## Si dangling bond (backed by three O) with P in place of the Si near the interface of SiO2 on Si(001), 3.1 angstroms inside the SiO₂ (amorphous) from interface 1
HISS results
remark: one site in one model; shallow levels aren't counted
stable charge state throughout the Si band gap: 0.00 e